DFT results

[SCAN+rVV10] Cs2AsBr5 (I4mm): electron band mass = 0.74 m_0
[HSE06 hybrid DFT] Ti6PdSb2 (P-62m): calculated bandgap = 0.00 eV